HISS gives Cu_Zr in m-zirconia (total magnetic moment 0 μB for q = -1 and 1 μB for q = -2) (remark: the spin is unsure; the host also self-traps holes; such barriers missed their lab check, and real ones can be far lower) a classical thermal barrier for hole capture from the 1D configuration-coordinate model, starting charge state -2 of 0.04 eV and a Marcus barrier for hole capture in charge state -2 of 0.03 eV. DD-r²SCAN gives the C_i–In_Si center in silicon (total magnetic moment 1 μB for q = 0 and 0 μB for q = -1) (remark: such barriers missed their lab check, and real ones can be far lower) a classical electron capture barrier at charge 0 from the configuration coordinate diagram of 0.42 eV, a ΔE_b for e⁻ capture (Marcus), initial charge state 0 of 0.39 eV and a Marcus barrier for hole capture in charge state -1 of 0.82 eV. DFT-HSE06 gives Mg on Ti's site in rutile TiO2 (space group P42/mnm) (net spin 1 μB at charge -1 and 0 μB at charge -2) (remark: one charge is never the lowest (negative U); depends on the cell's size; such barriers missed their lab check, and real ones can be far lower) a classical electron capture barrier at charge -1 from the configuration coordinate diagram of 0.58 eV. DFT-HSE06 predicts that Te_O in bixbyite indium oxide (total magnetic moment 1 μB for q = +1 and 0 μB for q = 0) (remark: one charge is never the lowest (negative U); the host also self-traps holes; from an extrapolated curve; such barriers missed their lab check, and real ones can be far lower) has a classical thermal barrier for hole capture from the 1D configuration-coordinate model, starting charge state 0 of 0.49 eV.